Simulation summary

Within r²SCAN+rVV10, a freestanding (001)-oriented HfO2 thin film 6 cation layers thick, cut from the ferroelectric orthorhombic Pca2_1 phase (polar axis c, 1×2 cell, with 2 × (OH⁻ added on the positive face and H⁺ added on the negative face), doped with 1 Nb for Hf and 1 N for O per 52 Å² cell, dopants in the outermost cation layer at the polarization's positive face) (remark: not checked against measurements; includes a lasting rearrangement of the host) is found to have an avg. effective CN of Nb of 5.5, a mean Nb–ligand bond length of 1.986 angstrom, an average Bader effective charge of Nb of 2.79 e, a mean number of cations bound to NH2 of 2, a mean bond length of NH2 of 2.24 Å and a mean Bader charge of NH2 of -0.55 e.